First-principles data

Ti2MgNiO6 (#146) | DFT (PBEsol) (remark: doubtful) | mean electron effective mass: 3.29 electron masses
MnSe2O6 (#14) | DFT (PBEsol) | mean electron effective mass: 1.69 electron masses
ZrSi5C6 (#157) | WC | mean electron effective mass: 0.56 electron masses
lanthanum scandate (#167) | DFT (PBEsol) | mean electron effective mass: 1.06 electron masses
ScKBr4 (#65), +4.5% shear strain between [001] and [100] | DFT-LDA (remark: doubtful) | mean electron effective mass: 1.42 electron masses
Ga2In2SiO8 (#12) | DFT (PBE) | mean electron effective mass: 0.24 electron masses
cubic BiAlO3, at 10 GPa | r2SCAN meta-GGA | mean electron effective mass: 0.21 electron masses
orthorhombic silicon disulfide, at 2 GPa | PBE+D3(BJ) | mean electron effective mass: 0.72 electron masses
Mo3WS8 (Pmm2), -0.8% biaxial strain in the (010) plane | GFN1-xTB (tight binding) (remark: doubtful: it relaxed to a cell whose proportions differ from the given one's by over 8%) | mean electron effective mass: 0.87 electron masses
Cd3BeO4 (#121) | WC | mean electron effective mass: 0.11 electron masses
AlCuSiO4 (#24), at 3 GPa | DFT (PBEsol) | mean electron effective mass: 0.46 electron masses
ordered NaTa0.5Nb0.5O3 (#146) | r2SCAN meta-GGA (remark: doubtful) | mean electron effective mass: 2.86 electron masses
B4 magnesium selenide, +3.6% shear strain between [0001] and [11-20] | GLLB-SC | mean electron effective mass: 0.24 electron masses
AgNaS (#139) | r2SCAN meta-GGA | mean electron effective mass: 0.47 electron masses
Ba2ZrTiO6 (P4/mmm), +0.75% shear strain between [001] and [100] | DFT (PBEsol) | mean electron effective mass: 0.59 electron masses
cubic perovskite CaSnO3 (Pm-3m) | mBJ | mean electron effective mass: 0.28 electron masses